formula & case & theory & remark & binding energy (positive if bound) relative to 2 separate atoms of interstitial H 4.4 Å into the amorphous Al2O3 (Fermi level at the VBM of GaAs) [eV] & binding energy (positive if bound) relative to 2 separate atoms of interstitial H 4.4 Å into the amorphous Al2O3 (Fermi level at mid-gap of GaAs) [eV] & binding energy (positive if bound) relative to 2 separate atoms of interstitial H 4.4 Å into the amorphous Al2O3 (Fermi level at the CBM of GaAs) [eV] \\
\hline
an O vacancy with added 2 H near the interface of Al2O3 on As-terminated GaAs(001) & 1.8 Å into the amorphous Al2O3 from interface 1, the upper As-terminated (001) face of GaAs against Al2O3 & HSE06 hybrid DFT & one site in one model; not checked against measurements & 0.81 & 0.25 & -1.00 \\